3C-silicon carbide, Cu_C defect
functional: DD-RSH-CAM
Cu–Si nearest-neighbour bond length for charge 0: 2.11 Å
Cu dopant offset from the lattice site at q = 0: 0.25 Å

silicon, Cu_i defect
functional: DD-RSH-CAM
Cu–Si nearest-neighbour bond length for charge +1: 2.42 Å
Cu–Si nearest-neighbour bond length for charge 0: 2.42 Å